DFT results

r2SCAN on r2SCAN+rVV10 geometries gives a surface Ni atom (bonded to 4 Si, and to C and Ga of the adsorbate; 0.5 Å above the adsorbate-free surface's top heavy atom) beside intact adsorbed GaMe3 on bare NiSi (010) substrate (Pnma axes, b < a, c) (coverage 0.89 × 10¹⁴ cm⁻²) (remark: the thin slab distorts; the surface is metastable, as it has a lower form; at best metastable, as a reacted form is lower) an atoms-in-molecules (AIM) charge on Ni in the ground state of -0.28 e and a final-state Bader charge of Ni, including the core-hole charge of 0.05 e.

r2SCAN on r2SCAN+rVV10 geometries predicts that a surface Ni atom (bonded to 6 Al and 3 Ni, and to S of the adsorbate; 0.1 Å below the adsorbate-free surface's top heavy atom; one of 2 alike) beside adsorbed atomic S on clean NiAl(110) (coverage 1.08 × 10¹⁴ cm⁻²) has an atoms-in-molecules (AIM) charge on Ni in the ground state of -1.35 e and a final-state Bader charge of Ni, including the core-hole charge of -0.64 e.

r²SCAN predicts that nickel diffusing by the vacancy mechanism in Ta4N3 (No. 139) (ordered compound, not a random alloy, X_Ta–V_Ta pair (X = migrating atom)) has a Bader atomic charge of nickel in the transition-state configuration of -0.08 e, a transition-state nickel magnetic moment of 0.0 μ_B, a saddle-point relaxation volume of -3.1 Å³, a minimum Ni-N distance at the transition state of 2.25 Å and a minimum Ni-Ta distance at the transition state of 2.51 Å.

r²SCAN predicts that the nickel interstitial (Ni_i) in W2C (ditungsten carbide) (No. 162) has a Bader charge on Ni of -0.34 e, an atomic magnetic moment of nickel of 0.0 μ_B, a relaxation volume of 9.1 Å³, a nearest Ni–C separation of 2.10 Å and a nearest Ni–W separation of 2.41 Å.

r²SCAN gives the nickel interstitial (Ni_i) in Ta (tantalum) (No. 229) a Bader charge on Ni of -1.28 e, an atomic magnetic moment of nickel of 0.0 μ_B, a relaxation volume of 17.1 Å³ and a nearest Ni–Ta separation of 2.20 Å.

r2SCAN+rVV10 gives one Ni atom on free-standing graphene with a six-atom hole (one ring) whose 6 rim atoms each carry one F (where it lands) a Bader charge of Ni of 0.48 e, a Hirshfeld spin population of Ni, N↑ − N↓ of 0.00 μ_B, a net spin moment of 0 μ_B and a minimum Ni–C separation of 1.81 Å.

r²SCAN predicts that Ni dissolved interstitially in amorphous silicon nitride SiN:H with 20% H (in the +2 charge state, mean over the most stable site of each cell) (remark: the glass is a bond-switching model; the guest binds to a flaw of the glass in some cells) has a Bader charge of Ni of 1.04 e and a net spin moment of 2 μ_B.

r²SCAN gives nickel substituting for molybdenum (NiMo) in Mo2C (dimolybdenum carbide) (No. 60) a Bader charge on Ni of 0.26 e, an atomic magnetic moment of nickel of 0.0 μ_B, a relaxation volume of -3.6 Å³ and a nearest Ni–C separation of 2.00 Å.

r2SCAN+rVV10 predicts that single nickel adatom on suspended monolayer PtSe2 (1T polytype) without defects (where the atom settles on the sheet) has a Bader charge of Ni of 0.39 e, a Hirshfeld spin population of Ni, N↑ − N↓ of 0.00 μ_B, a net spin moment of 0 μ_B, a minimum Ni–Se separation of 2.25 Å and a minimum Ni–Pt separation of 2.60 Å.

r2SCAN+rVV10 gives free-standing monolayer 1H-MoS2 at 4% biaxial tension with two S vacancies, one in each face and as close as possible, plus one adsorbed Ni atom (where the atom settles on the sheet) a Bader charge of Ni of -0.06 e, a Hirshfeld spin population of Ni, N↑ − N↓ of 0.00 μ_B, a net spin moment of 0 μ_B and a minimum Ni–Mo separation of 2.48 Å.

r²SCAN gives interstitial Ni in amorphous CaMgSi2O6 (in the +3 charge state, mean over the most stable site of each cell) (remark: a learned potential made the glass; charge or spin leaves the guest in some cells) a Bader charge of Ni of 1.48 e and a net spin moment of 2 μ_B.

r²SCAN predicts that interstitial Ni in amorphous Si3N4 (q = +1 e, averaged over the simulation cells) (remark: a learned potential made the glass) has a Bader charge of nickel (Ni) at the saddle point of the diffusion hop of 0.49 e, a M_tot (migration transition state) of 1 μ_B, a dNN(Ni) at the migration transition state of 1.86 Å and a host strain energy at the saddle point of the hop of 1.66 eV.